Simulation summary

When the reaction Rh(hfac)(CO)2* + O* → Rh(hfac)(CO)* + CO2* on Rh(211) (hfac: hexafluoroacetylacetonate) is calculated with rev-vdW-DF2 (remark: the saddle is only one stage's, and another may be higher; DFT didn't follow the whole path), the length of the breaking Rh-C bond in the transition state is 1.98 Å, the transition-state C–O distance for the bond being formed is 1.77 Å, the modulus of the imaginary harmonic frequency of the transition structure on a rigid slab is 439 cm^-1, the net adsorbate charge at the transition state from Bader analysis is -1.62 e and the ZPVE correction to the forward barrier height is -0.04 eV.